Computed values

Q: What does MACE-MPA-0 (machine-learned potential) give for Cu4Sn2SiGeO12 (No. 146)?
A: The formation enthalpy is -1.36 eV atom⁻¹.

Q: What does PET-OMAD-S (machine-learned potential) give for Na2HgSn (F-43m)?
A: The formation enthalpy is -0.24 eV atom⁻¹.

Task: estimate the MACE-MPA-0 (machine-learned potential) result for Nb4C3 (No. 160).
Answer: formation enthalpy -0.53 eV atom⁻¹

Task: estimate the MACE-MPA-0 (machine-learned potential) result for HgZrCO (No. 156).
Answer: formation enthalpy -0.56 eV atom⁻¹